We ran G0W0@HSE06 on ZnSe2 in P-421m, tetragonal and found that its minimum direct energy gap Eg from HSE06-based G₀W₀ is 3.06 eV and its Eg^dir − Eg (HSE06+G0W0) is 0.35 eV.
We ran G0W0@HSE06 on InBiBa4O8 in Cmmm, orthorhombic and found that its minimum direct energy gap Eg from HSE06-based G₀W₀ is 3.64 eV and its Eg^dir − Eg (HSE06+G0W0) is 0.35 eV.
When InZnPSe in R3m, rhombohedral is calculated with G0W0@HSE06, the minimum direct energy gap Eg from HSE06-based G₀W₀ is 2.07 eV and the Eg^dir − Eg (HSE06+G0W0) is 0.00 eV.